DFT results

SiGe5 in P63mc was studied in PET-OMAD-S (machine-learned potential), where its ΔH<sub>f</sub> equals 0.01 eV per atom.